tetragonal GaAl2N3 (I4/mmm) was studied in PBE, where its reciprocal of the direction-averaged inverse hole effective mass equals 0.715 m_0. 4H-ZnS was studied in PBEsol, where its reciprocal of the direction-averaged inverse hole effective mass equals 0.392 m_0. As measured, ZnS (phase not stated) has a hole mass of 0.58 m_e (300 K, zincblende and wurtzite not distinguished). A two-dimensional (2D) nanosheet of ordered GaSe0.5S0.5 was studied in r2SCAN, where its reciprocal of the direction-averaged inverse hole effective mass equals 3.113 m_0. trigonal ordered InSe0.75S0.25 (P3m1) was studied in PBE+D2, where its reciprocal of the direction-averaged inverse hole effective mass equals 0.140 m_0. Within SCAN, tetragonal ordered Hf0.2Zr0.8O2 (I4/mmm) (biaxial ε∥ = -2.25%, (001) plane) is found to have a reciprocal of the direction-averaged inverse hole effective mass of 0.724 m_0. monoclinic TiSiO4 (C2) (biaxial ε∥ = +1%, (001) plane) was studied in PBEsol (remark: doubtful), where its reciprocal of the direction-averaged inverse hole effective mass equals 1.857 m_0. rhombohedral AlGa5N6 (R3) (+1.6% strain along [0001], no Poisson relaxation) was studied in PBE, where its reciprocal of the direction-averaged inverse hole effective mass equals 0.458 m_0, its E_strained − E_unstrained equals 3.179 meV per atom and its uniaxial stress (tension positive) equals 5.624 GPa. Within LDA, hexagonal NbLiO2 (P6_3/mmc) is found to have a reciprocal of the direction-averaged inverse hole effective mass of 0.641 m_0. monoclinic AlGaInP3 (Cm) (biaxial ε∥ = -0.8%, (100) plane) was studied in PBEsol, where its reciprocal of the direction-averaged inverse hole effective mass equals 0.258 m_0, its E_strained − E_unstrained equals 1.461 meV per atom and its half-trace of the in-plane stress tensor (compression negative) equals -1.292 GPa. Cd2SSe (P3m1) (+0.5% biaxial strain in the (0001) plane) was studied in PBE+D4, where its reciprocal of the direction-averaged inverse hole effective mass equals 0.252 m_0, its E_strained − E_unstrained equals 0.375 meV per atom and its half-trace of the in-plane stress tensor (compression negative) equals 0.418 GPa. monoclinic ordered Ge0.5Si0.5O2 (P2_1) was studied in GLLB-SC (remark: doubtful), where its reciprocal of the direction-averaged inverse hole effective mass equals 4.469 m_0. InGaAl2N4 (P3m1) (+1% uniaxial strain along [1-100]) was studied in PBEsol, where its reciprocal of the direction-averaged inverse hole effective mass equals 0.664 m_0, its E_strained − E_unstrained equals 0.876 meV per atom and its uniaxial stress (tension positive) equals 2.483 GPa. HfZr3O8 (Pmmm) was studied in vdW-DF-C09, where its reciprocal of the direction-averaged inverse hole effective mass equals 1.931 m_0. Zn2SiO4 phase II was studied in PBEsol, where its reciprocal of the direction-averaged inverse hole effective mass equals 2.721 m_0. YScAl4N6 (Cm) (+0.75% biaxial strain in the (001) plane) was studied in r2SCAN, where its reciprocal of the direction-averaged inverse hole effective mass equals 0.519 m_0, its E_strained − E_unstrained equals 0.757 meV per atom and its half-trace of the in-plane stress tensor (compression negative) equals 1.637 GPa. defect chalcopyrite Ga2CdSe4 (+4.5% (001) biaxial strain, out-of-plane dimension fixed) was studied in LDA (remark: doubtful), where its reciprocal of the direction-averaged inverse hole effective mass equals 0.311 m_0.